DFT results

HSE06@PBE run on r-BN [R3m], sheet, 2 layers (remark: doubtful) finished: electron affinity (EA) = 0.83 eV; vs experimental value: BN (cubic, F-43m): electron affinity = -0.3 eV
HSE06@PBE run on Sb₂SeTe₂ [R3m, rhombohedral], two-dimensional crystal, 2 layers (remark: doubtful) finished: electron affinity (EA) = 4.72 eV
DFT (PBEsol) run on LuOF [R-3m], (0001) surface, 12.4 Å film finished: electron affinity (EA) = 2.09 eV
PBEsol+D3 run on In₂PAs (11-20) surface [R3m, rhombohedral], 6.3 Å film finished: electron affinity (EA) = 4.48 eV